DFT results

When HfZrSnS$_6$ (space group P312, #149) (on the lattice of HfZrSnSe6) is calculated with rVV10, the lowest Γ-point phonon frequency excluding acoustic modes (imaginary reported as negative) is 20.08 cm-1.
When AlB$_2$N$_3$ (space group Imm2, #44) (-0.5% uniaxial strain along [010]) is calculated with PET-OMAD-S (machine-learned potential), the strain energy is 0.299 meV atom⁻¹ and the uniaxial stress (+ tensile, − compressive) is -2.712 GPa.